First-principles data

## amorphous GeSe2, reaction Ge-Se + HBr → Ge-Br + H-Se of one molecule with one Ge-Se bond, at one 2.65 Å bond picked as typical, with the attacked Ge bonded to 3 Se, and the leaving Se to 3 Ge at angles of 97° and 105° to the bond
r²SCAN on r²SCAN+rVV10 geometries results
remark: not checked against measurements; a learned potential made the glass
energy of the molecular precursor state relative to the gas-phase molecule plus the empty glass: 0.38 eV

## carbon-doped oxide (SiCOH) with one CH3 per Si (amorphous Si22C22O33H66 model), reaction Si-CH3 + H2S → Si-SH + CH4 of one molecule with one Si-CH3 bond, at one 1.84 Å bond picked as typical, with the attacked Si bonded to O at 1.63, O at 1.63, O at 1.63 and C at 1.84 Å, and the leaving C to 3 H and 1 Si at angles of 111°, 111° and 111° to the bond
PBE0-D3(BJ) on r²SCAN+rVV10 geometries results
remark: not checked against measurements; the glass is a bond-switching model
energy of the molecular precursor state relative to the gas-phase molecule plus the empty glass: -0.08 eV

## amorphous LaAlO3, reaction Al-O + H2 → Al-H + H-O of one molecule with one Al-O bond, at one 1.78 Å bond picked as typical, with the attacked Al bonded to 4 O, and the leaving O to 2 Al and 1 La at angles of 114° and 122° to the bond
r²SCAN on r²SCAN+rVV10 geometries results
remark: not checked against measurements; a learned potential made the glass; the search is unsure in glasses with a metal
energy of the molecular precursor state relative to the gas-phase molecule plus the empty glass: 0.25 eV

## B-doped silica glass with B/Si = 4/15 (simulated as Si30B8O72), reaction B-O + H2 → B-H + H-O of one molecule with one B-O bond, at one 1.37 Å bond picked as typical, with the attacked B bonded to 3 O, and the leaving O to 1 B and 1 Si at an angle of 118° to the bond
r²SCAN on r²SCAN+rVV10 geometries results
remark: not checked against measurements; the glass is a bond-switching model
energy of the molecular precursor state relative to the gas-phase molecule plus the empty glass: 0.64 eV